Calculated properties

Co14 Ir1 La3 (space group P-62m) by DFT (r2SCAN) → mass density 8.80 g/cm³, energy relative to competing phases 134 meV per atom, E_coh per atom 4.72 eV per atom, electronic density of states at the Fermi level N(EF) 0.80 per eV per atom
CuZn2(PO4)2 (space group I4cm) by DFT (r2SCAN) → ΔEf -1.96 eV per atom
Co1 Hf1 N3 Y1 (space group Cm) by DFT (r2SCAN) → ΔEf -1.32 eV per atom
SnV2O5 (space group C2/c) by r2SCAN+U+rVV10 → mass density 5.79 g/cm³, energy relative to competing phases 11 meV per atom
Rb6 Te14 Ti7 (space group P-3) by DFT (r2SCAN) → compression modulus 30 GPa
Ge1 Mn2 O5 (space group C2/c) by r2SCAN+U → E(lowest non-altermagnetic order) − E(lowest altermagnetic order) -18.3 meV per magnetic atom
CaCoC (space group P42/mmc), double counting: fixed, bands: r2scan, kelvin: 600 by r2SCAN+DMFT at 600 K with a fixed double counting, paramagnetic → calculated paramagnetic-phase band gap from dynamical mean-field theory 0.0 eV, max. long-lived local moment mz (DMFT, PM phase) 0.84 Bohr magnetons, maximum root-mean-square z component of the instantaneous local moment in DMFT 1.50 Bohr magnetons
Cr2 Sn1 Te5 (space group P21/m) by HSE06+D3 → mass density 6.61 g/cm³
Nb2 Se9 V1 (space group P21/m), double counting: fixed, bands: pbesol, kelvin: 600 by PBEsol+DMFT at 600 K with a fixed double counting → magnetic-ion share of the DMFT DOS at the gap edge where that share is smaller (0 if gapless or if a wide band sets the gap) 0.00 %
Ba1 Cu1 O3 Y1 (space group P2/c) by DFT (r2SCAN) → mass density 5.27 g/cm³, energy relative to competing phases 47 meV per atom, E_coh per atom 5.76 eV per atom
Cd1 Co2 Nb1 P3 (space group Pm) by r2SCAN+rVV10 → mean atomic volume 14.9 Å3/atom
Fe5 N1 (space group Pbam) by DFT (r2SCAN) → mean atomic volume 11.1 Å3/atom
Hf1 La1 Nb1 O5 (space group Pbca) by DFT (r2SCAN) → mass density 7.85 g/cm³, energy relative to competing phases 69 meV per atom, E_coh per atom 7.28 eV per atom
Fe1 Mn1(112) slab (space group Pnma), without spin polarization by DFT-PBEsol → surface energy 3.72 J m⁻²
Mn1 N1 Ti2 (space group P63/mmc), double counting: following, bands: r2scan, kelvin: 600 by r2SCAN+DMFT at 600 K → magnetic-ion share of the DMFT DOS at the gap edge where that share is smaller (0 if gapless or if a wide band sets the gap) 0.00 %
HfO(NO3)2 (space group Immm) by r2SCAN+rVV10 → mean atomic volume 13.4 Å3/atom